First-principles data

Crystal  Case  Theory  Remark  Result
SiH3N(CH3)2* → SiH2N(CH3)2* + H* on Co/Si-terminated CoSi(100) with 4.3 preadsorbed PF3 per nm²  1.17 nm² cell  harmonic transition-state theory on rev-vdW-DF2  this method missed its lab check on clean surfaces' barriers; may be too fast, as any rise to the separated fragments isn't counted  log10 of the reactive sticking coefficient at 300 °C, neglecting site blocking by the layer 0.0
the reaction Ir(MeCp)(cod)* → Ir(MeCp)* + cod* on Ir(211) precovered with 5.5 H per nm²  1.82 nm² cell, cod: 1,5-cyclooctadiene  harmonic transition-state theory on RPBE//rev-vdW-DF2  the barrier may be far too high, as the path may not begin at the reactant's lowest pose; a lower path may have been missed; any barrier to entering the layer is left out; may be too fast, as any rise to the separated fragments isn't counted  log10 of the reactive sticking coefficient at 300 °C, neglecting site blocking by the layer -18.0
HCOOH(ads) → COOH(ads) + H(ads) on Me-amd-precovered (2.5 nm⁻²) Rh(111)  1.57 nm² cell, Me-amd: N,N'-dimethylacetamidinate  harmonic transition-state theory on optB88-vdW//rev-vdW-DF2  the same calculation in rev-vdW-DF2 missed its lab check on clean surfaces' barriers; the barrier may be too high, as the path starts above the reactants' lowest state; any barrier to entering the layer is left out  log10 of the reactive sticking coefficient at 300 °C, neglecting site blocking by the layer -0.1
reaction Ru(cymene)(tmm)* → Ru(tmm)* + cymene* on Ru(0001) precovered with 5.0 H per nm²  1.59 nm² cell, cymene: p-cymene, tmm: trimethylenemethane  harmonic transition-state theory on RPBE//rev-vdW-DF2  the search may have missed a lower arrangement of the layer; any barrier to entering the layer is left out; the saddle is mainly another motion than the bond's breaking; may be too fast, as any rise to the separated fragments isn't counted  log10 of the reactive sticking coefficient at 300 °C, neglecting site blocking by the layer -22.8
(CH3)3CNH2* → CH3C(CH2)(CH3)NH2* + H* on Mo(110) already carrying 2.9 × 10¹⁴ (CH3)3CN/cm²  1.75 nm² cell  harmonic transition-state theory on RPBE//rev-vdW-DF2  may be too fast, as any rise to the separated fragments isn't counted  log10 of the reactive sticking coefficient at 300 °C, neglecting site blocking by the layer -27.9
the reaction SiH2I2* → SiHI2* + H* on Si-terminated PtSi(011) (axes b < a < c) precovered with 5.1 F per nm²  1.58 nm² cell  harmonic transition-state theory on RPBE//rev-vdW-DF2  any barrier to entering the layer is left out  log10 of the reactive sticking coefficient at 300 °C, neglecting site blocking by the layer -15.9
reaction Al(CH3CH(CH2)CH3)3* → Al(CH3CH(CH2)CH3)2* + CH3CH(CH2)CH3* on Al-terminated θ-CuAl2(001) precovered with 1.6 acac per nm²  1.83 nm² cell, acac: acetylacetonate  harmonic transition-state theory on optB88-vdW//rev-vdW-DF2  the same calculation in rev-vdW-DF2 missed its lab check on clean surfaces' barriers; any barrier to entering the layer is left out; only an estimate, as no saddle converged; may be too fast, as any rise to the separated fragments isn't counted  log10 of the reactive sticking coefficient at 300 °C, neglecting site blocking by the layer -0.7
AlCl3* → AlCl2* + Cl* on Al/Ni-terminated NiAl(110) with 8.5 preadsorbed CO per nm²  0.94 nm² cell  harmonic transition-state theory on RPBE//rev-vdW-DF2  the barrier may be too high, as the path starts above the reactants' lowest state; the saddle has no imaginary mode on a rigid slab; any barrier to entering the layer is left out; may be too fast, as any rise to the separated fragments isn't counted  log10 of the reactive sticking coefficient at 300 °C, neglecting site blocking by the layer -22.2
reaction ScCp3* → Sc(cyclo[CCHCHCHCH])Cp2* + H* on Al/Sc-terminated Al3Sc(111) precovered with 15.3 Al per nm²  2.03 nm² cell  harmonic transition-state theory on rev-vdW-DF2  this method missed its lab check on clean surfaces' barriers; the barrier may be too high, as the path starts above the reactants' lowest state; the surface itself rearranges; a lower path, on which other bonds change too, may exist; the barrier may be too low, as DFT didn't follow the whole path; may be too fast, as any rise to the separated fragments isn't counted  common logarithm of the reaction probability per molecule striking the surface from the gas at 300 °C -2.3
reaction Al(C2H5)3* → Al(C2H5)2* + C2H5* on Al-terminated γ-TiAl(110) precovered with 7.3 Br per nm²  1.37 nm² cell  harmonic transition-state theory on optB88-vdW//rev-vdW-DF2  the same calculation in rev-vdW-DF2 missed its lab check on clean surfaces' barriers; the layer has a lower arrangement that the search missed; the saddle has no imaginary mode on a rigid slab; the surface itself rearranges; may include a further rebuilding of the surface; any barrier to entering the layer is left out; the saddle is mainly another motion than the bond's breaking; may be too fast, as any rise to the separated fragments isn't counted  log10 of the reactive sticking coefficient at 300 °C, neglecting site blocking by the layer 0.0
reaction CoCp(CO)2* → Co(CO)2* + (Cp)* on Si-terminated CoSi2(111) precovered with 2.0 (Cp) per nm²  1.49 nm² cell  harmonic transition-state theory on rev-vdW-DF2  this method missed its lab check on clean surfaces' barriers; the layer rearranges into a higher form than its reference, and a lower one may exist; the search may have missed a lower arrangement of the layer; any barrier to entering the layer is left out; DFT didn't follow the whole path; may be too fast, as any rise to the separated fragments isn't counted  log10 of the reactive sticking coefficient at 300 °C, neglecting site blocking by the layer -5.6
cleavage of IrCl(CO)3* into Ir(CO)3* and Cl* on IrAl(110) with Al/Ir termination and 5.9 preadsorbed Cl per nm²  1.02 nm² cell  harmonic transition-state theory on rev-vdW-DF2  this method missed its lab check on clean surfaces' barriers; the layer rearranges into a higher form than its reference, and a lower one may exist; the barrier may be far too high, as the top wasn't joined to the reactant; no saddle, as the path falls straight to the products; may be too fast, as any rise to the separated fragments isn't counted  log10 of the reactive sticking coefficient at 300 °C, neglecting site blocking by the layer 0.0